DFT results

Hf0.5Zr0.5O2 + 6.25 at.% La (cation basis), orthorhombic Pbca, antipolar, with 1.56% of O sites empty to balance the dopant charge, in-plane lattice fixed to the polar phase's (001) plane at +3% biaxial strain, most stable orientation of this phase, one Hf15Zr15La2O63 special quasirandom structure by r2SCAN meta-GGA (remark: not checked against measurements) -> shortest edge of the pseudocubic cell 4.943 Å, middle edge of the pseudocubic cell 5.230 Å, longest edge of the pseudocubic cell 5.457 Å
Ne–Cr pair (neutral atoms, isolated), lowest electronic state found, relative to the separated-atom limit by scalar-relativistic ωB97M-V (remark: not checked against measurements) -> interaction energy (0.4 Å apart) 1014.2 eV, interaction energy (0.45 Å apart) 713.4 eV, interaction energy (0.5 Å apart) 510.3 eV, interaction energy (0.6 Å apart) 277.9 eV, interaction energy (0.7 Å apart) 165.0 eV, interaction energy (0.8 Å apart) 105.8 eV
the reaction CH3CH2CH3* → CH3CH2CH2* + H* on Al-terminated Al3Ta(110) by harmonic transition-state theory on RPBE//rev-vdW-DF2 -> log10 of the backward rate constant in s⁻¹ (300 °C, per site at unit coverages) 3.5, log10 of the reaction probability per collision from the gas (300 °C) -19.5
C-type Dy2O3, interstitial Ta (Ta_{i}) by G₀W₀@r2SCAN + r2SCAN relaxation energies (remark: a lower state may be missing; spin-orbit coupling matters here, and is left out; less sure for a partly filled d or f shell; the host's gap may be too narrow; not converged with the cell's size; not checked against measurements) -> transition level above valence band (0/-1) 5.20 eV
the gas-phase dissociative ionization e⁻ + Ta(NtBu)(NEtMe) → Ta(NtBu) + NEtMe⁺ (rearranged) + 2 e⁻ by PBE0-D3(BJ)//ωB97X-D3(BJ) (remark: not checked against measurements) -> thermochemical threshold energy at 0 K 8.96 eV
the aqueous equilibrium [In(C2O4)(H2O)4]⁺ ⇌ [In(C2O4)(OH)(H2O)3] + H⁺, ligand, in any protonation state: oxalate by PBE0-D3(BJ)/SMD//B3LYP-D4 with 12 explicit outer waters (remark: the same calculation in ωB97M-V/SMD missed its lab check; the method's mean absolute error on like measurements is 2.2 log units; a structure keeps a stray imaginary mode) -> pKa at 25 °C 5.2
amorphous phase of InGaZnO4 (3 K/ps quench), In atom (bonded to 5 O; to 6 O without the defect; 3.98 Å from the defect) at an O vacancy holding one H (charge +1; as H on metal; the missing O was bonded to 2 Ga and 1 Zn; nearest metals Ga at 1.8 Å, Ga at 2.0 Å, Zn at 2.7 Å, Zn at 2.9 Å and Zn at 3.2 Å) by HSE06 on r2SCAN geometries (remark: such values missed their lab check, which had only other elements; a learned potential made the glass) -> quadrupole coupling C_Q of ¹¹⁵In -437 MHz
S/Ni(100) with 16.7 S atoms nm⁻² adsorbed on the originally clean surface, 0.96 nm^2 surface supercell by r2SCAN+rVV10 (remark: a rebuilt layer, which a real surface needn't reach; from a provisional projection; its electronic state is in doubt) -> mean S-Ni ICOHP (added S bonded to 7 Ni, with at least one of those over 0.6 Å above it) -1.91 eV, mean S-Ni bond order ICOBI (added S bonded to 7 Ni, with at least one of those over 0.6 Å above it) 0.24
bare Cu(111), reaction Hf(NMe2)4 → C8H23HfN4* + H* (by C-H scission; Hf(NMe2)4 = tetrakis(dimethylamido)hafnium) at a full inhibitor layer of benzenethiol (bound by PhSH → C6H5S* + ½ H2; 5.4 per nm²), less one molecule per cell,, 1.48 nm² cell by r2SCAN+rVV10 (remark: a surface atom is drawn up, over an unknown barrier; an unconfirmed saddle; the inhibitors move aside, over an unknown barrier) -> reacting C-H distance at the transition state 1.69 Å, reacting H-Cu distance at the transition state 1.49 Å, reacting C-Cu distance at the transition state 2.22 Å
H2 on CH2CHCHCH2-precovered Ru(0001) (2.0 CH2CHCHCH2/nm²), cell cross-section 1.02 nm^2 by optB88-vdW//rev-vdW-DF2 (remark: the same calculation in rev-vdW-DF2 missed its lab check on clean surfaces; an adsorbed state may be short-lived; it may split as it lands) -> change in adsorption energy from the clean surface (positive if weaker) 0.07 eV
gaseous SiF3(OEt), name: ethoxytrifluorosilane by ωB97M-V//ωB97X-D3(BJ) (remark: the ion is at best metastable) -> Si 3s share of the extra electron's orbital in the relaxed anion 31 %, Si 3p share of the extra electron's orbital in the relaxed anion 27 %, F 2p share of the extra electron's orbital in the relaxed anion 12 %, O 2p share of the extra electron's orbital in the relaxed anion 11 %, share of the extra electron's orbital in the relaxed anion that lies outside the free atoms' occupied shells 13 %, root-mean-square radius of the extra electron's orbital in the relaxed anion 1.8 Å
CH3NH/γ-TiAl(110) (Al-terminated) by rev-vdW-DF2 (remark: this method missed its lab check) -> formation energy (against CH4(g), NH3(g) and H2(g)) -0.06 eV